compound	symmetry	case	functional	remark	result	observed
cubic BP	-	-	GGA-PBEsol	-	average electron effective mass 0.31 m₀	electron mass = 0.67 m_e (zincblende, 300 K)
MgRh2Zn3Si2	P3m1	-	TPSS	doubtful: it includes the strain energy of another functional's geometry	formation enthalpy -0.44 eV/atom	-
AgNi	P4/mmm	-	SevenNet-l3i5 (machine-learned potential)	-	elastic stiffness constant C44 81.89 GPa; Voigt-Reuss-Hill Poisson ratio ν_VRH 0.326; longitudinal sound speed in the polycrystalline material 4.613 km s⁻¹; polycrystalline transverse sound velocity 2.342 km s⁻¹; Debye characteristic temperature from elastic data 320.5 K	-
Ca7In3O2	Cmmm	at 0.5 GPa	GGA-PBEsol	-	calculated band gap 0.00 eV	-
Ru3Mo3Ni2	P4mm	constrained to the W3Mo3Ni2 lattice	LDA	-	density of states N(E) averaged over approximately EF ± 0.2 eV 0.790 states/eV per atom	-
LaScPd2InGa	P21/m	-	PBEsol+DMFT	-	calculated band gap 0.00 eV	-
C7H6N4O	P-1	-	rVV10	doubtful	hole effective mass mh* harmonically averaged over directions 4.402 m₀	-
GeCPb6	Cmm2	-	r²SCAN	-	theoretical density 7.884 g/cm³; mean NN distance 2.587 angstrom; unit-cell edge length a 3.281 angstrom; lattice constant b 13.56 angstrom; lattice parameter c 12.58 angstrom; mean first-shell distance ⟨R⟩ for the Pb site 3.078 angstrom	-